- Sr2P2O7 (Pnma): r²SCAN electron occupation of the 3p subshell per phosphorus atom 1.1, phosphorus 3p band centre (filled states only, valence band top at zero) -4.99 eV, electron occupation of the 2p subshell per oxygen atom 5.1, oxygen 2p band centre (filled states only, valence band top at zero) -2.58 eV
- Rh5 Sc2 Te1 (Pbam, orthorhombic): r²SCAN EFG tensor eigenvalue V_zz for Sc -1.63 ×10²¹ V/m², EFG asymmetry (Sc) 0.38, magnitude of the Sc quadrupole coupling constant 8.66 MHz, highest ν_NQR(Sc) 1.83 MHz, EFG tensor eigenvalue V_zz for Te 9.51 ×10²¹ V/m², EFG asymmetry (Te) 0.50